Calculated properties

TaNbP$_{2}$ (space group Pc) by WC (remark: doubtful: it includes the strain energy of another functional's geometry) => alloy formation enthalpy from the I41md parent compounds NbP and TaP -0.349 meV atom⁻¹